## PbSi3C2Ge2 (P3m1, trigonal)
rVV10 results
crystal density: 5.568 g cm⁻³
average nearest-neighbor distance: 2.186 Å
lattice parameter a: 3.226 Å
cell parameter along the c axis: 15.24 Å
average distance from the Pb site to the atoms in its nearest-neighbour shell: 2.516 Å

## copper indium scandium oxide (Cu2InScO4) (P312, trigonal)
DFT (PBE) results
crystal density: 5.361 g cm⁻³
average nearest-neighbor distance: 1.925 Å
lattice parameter a: 5.709 Å
cell parameter along the c axis: 11.55 Å

## HfTiO4 (P21/m)
DFT (PBE) results
crystal density: 7.327 g cm⁻³
average nearest-neighbor distance: 1.985 Å
lattice parameter a: 5.330 Å
b lattice parameter: 3.415 Å
cell parameter along the c axis: 7.442 Å
angle β between the conventional lattice vectors a and c: 103.7 °
expt.: HfTiO4 (Pbcn): density 7.21 g/cm³

## rock-salt cadmium(II) telluride
DFT (PBE) results
crystal density: 6.942 g cm⁻³
average nearest-neighbor distance: 3.062 Å
lattice parameter a: 6.124 Å
shortest interatomic distance involving Cd: 3.062 Å
expt.: CdTe (phase not stated): density 5.87 g/cm³ (4 K)

## Sn4SSe3 (Cc)
rVV10 results
remark: doubtful: the k-mesh, or the interpolation on it, may be too coarse
crystal density: 5.562 g cm⁻³
average nearest-neighbor distance: 2.937 Å
lattice parameter a: 8.505 Å
b lattice parameter: 24.45 Å
cell parameter along the c axis: 6.027 Å
angle β between the conventional lattice vectors a and c: 134.9 °

## 15R-ZnS (R3m), started as R3m (form 2)
DFT (PBEsol) results
crystal density: 4.205 g cm⁻³
average nearest-neighbor distance: 2.320 Å
lattice parameter a: 3.787 Å
cell parameter along the c axis: 46.48 Å
shortest interatomic distance involving Zn: 2.319 Å
expt.: a = 3.82, c = 46.8 Å (15R, hexagonal axes); ZnS (6H, P63mc): density 4.099 g/cm³

## SiGe5P8 (Pm, monoclinic)
r2SCAN meta-GGA results
crystal density: 3.331 g cm⁻³
average nearest-neighbor distance: 2.298 Å
lattice parameter a: 9.848 Å
b lattice parameter: 3.750 Å
cell parameter along the c axis: 9.893 Å
angle β between the conventional lattice vectors a and c: 119.3 °

## aluminum indium nitride (Al3InN4) (Pm-3m, cubic)
DFT-LDA results
crystal density: 5.548 g cm⁻³
average nearest-neighbor distance: 2.112 Å
lattice parameter a: 4.224 Å
⟨d⟩ from the Al site to its 6 NNs: 2.112 Å

## indium gallium magnesium oxide (InGaMgO4) (R3m, rhombohedral)
DFT (PBEsol) results
crystal density: 5.561 g cm⁻³
average nearest-neighbor distance: 1.987 Å
lattice parameter a: 3.341 Å
cell parameter along the c axis: 25.28 Å
⟨d⟩ from the Mg site to its 4 NNs: 1.983 Å

## InAl2BN4 (Pm)
DFT (PBE) results
crystal density: 4.597 g cm⁻³
average nearest-neighbor distance: 1.773 Å
lattice parameter a: 5.073 Å
b lattice parameter: 3.108 Å
cell parameter along the c axis: 5.397 Å
angle β between the conventional lattice vectors a and c: 90.37 °

## SnGeS2 (R-3m)
DFT (PBEsol) results
crystal density: 4.982 g cm⁻³
average nearest-neighbor distance: 2.737 Å
lattice parameter a: 3.908 Å
cell parameter along the c axis: 19.31 Å
⟨d⟩ from the S site to its 6 NNs: 2.773 Å

## Ga4AlP2Bi3 (R3m, rhombohedral)
DFT-LDA results
crystal density: 6.317 g cm⁻³
average nearest-neighbor distance: 2.492 Å
lattice parameter a: 4.181 Å
cell parameter along the c axis: 51.81 Å
⟨d⟩ from the Bi site to its 4 NNs: 2.657 Å

## GeSnO4 (P312, trigonal)
r2SCAN meta-GGA results
crystal density: 3.435 g cm⁻³
average nearest-neighbor distance: 1.782 Å
lattice parameter a: 5.407 Å
cell parameter along the c axis: 9.750 Å
⟨d⟩ from the Sn site to its 4 NNs: 1.936 Å

## BeVN2 (P63/mmc)
DFT (PBEsol) results
crystal density: 4.896 g cm⁻³
average nearest-neighbor distance: 1.938 Å
lattice parameter a: 2.720 Å
cell parameter along the c axis: 9.316 Å
⟨d⟩ from the V site to its 6 NNs: 1.990 Å

## tripotassium arsenide (K3As) (Fm-3m, cubic)
DFT (PBEsol) results
crystal density: 2.478 g cm⁻³
average nearest-neighbor distance: 3.471 Å
lattice parameter a: 8.017 Å
⟨d⟩ from the As site to its 8 NNs: 3.471 Å
expt.: K3As (hexagonal, P63/mmc): density 2.14 g/cm³ (calculated density)

## CuInSn (P3m1)
DFT (PBE) results
crystal density: 7.443 g cm⁻³
average nearest-neighbor distance: 2.726 Å
lattice parameter a: 3.494 Å
cell parameter along the c axis: 6.269 Å
⟨d⟩ from the Cu site to its 12 NNs: 3.112 Å

## Pb2Ru2N3F3 (Fmm2, orthorhombic)
DFT (PBE) results
crystal density: 6.561 g cm⁻³
cell parameter along the c axis: 7.291 Å

## HfRuN2 (P4/mmm)
DFT (PBEsol) results
crystal density: 12.11 g cm⁻³
average nearest-neighbor distance: 2.190 Å
lattice parameter a: 3.103 Å
cell parameter along the c axis: 4.380 Å
⟨d⟩ from the Ru site to its 6 NNs: 2.193 Å

## CuIr (P-6m2)
DFT (PBEsol) results
crystal density: 16.27 g cm⁻³
average nearest-neighbor distance: 2.632 Å
lattice parameter a: 2.653 Å
cell parameter along the c axis: 4.282 Å
⟨d⟩ from the Cu site to its 12 NNs: 2.643 Å

## Hf5TiN6 (C2/m)
r2SCAN meta-GGA results
crystal density: 12.63 g cm⁻³
average nearest-neighbor distance: 2.231 Å
lattice parameter a: 5.482 Å
b lattice parameter: 9.508 Å
cell parameter along the c axis: 5.479 Å
angle β between the conventional lattice vectors a and c: 109.4 °

## intermetallic Fe4HgPb (P-6m2, hexagonal)
DFT (PBEsol) results
crystal density: 11.82 g cm⁻³
average nearest-neighbor distance: 2.558 Å
lattice parameter a: 4.407 Å
cell parameter along the c axis: 5.273 Å
average distance from the Fe site to the atoms in its nearest-neighbour shell: 2.724 Å

## cerium ruthenium aluminum oxide (Ce2RuAlO6) (P4/mmm, tetragonal)
DFT (PBEsol) results
crystal density: 7.502 g cm⁻³
average nearest-neighbor distance: 2.043 Å
lattice parameter a: 3.833 Å
cell parameter along the c axis: 7.599 Å
⟨d⟩ from the Ce site to its 12 NNs: 2.703 Å

## Au2ClBr (Amm2, orthorhombic)
DFT (PBEsol) results
crystal density: 10.16 g cm⁻³
average nearest-neighbor distance: 2.745 Å
lattice parameter a: 3.557 Å
b lattice parameter: 4.022 Å
cell parameter along the c axis: 11.64 Å
average distance from the Au site to the atoms in its nearest-neighbour shell: 2.824 Å

## intermetallic ReAg (Pm-3m, cubic)
r2SCAN meta-GGA results
crystal density: 15.75 g cm⁻³
average nearest-neighbor distance: 2.721 Å
lattice parameter a: 3.141 Å
⟨d⟩ from the Re site to its 8 NNs: 2.721 Å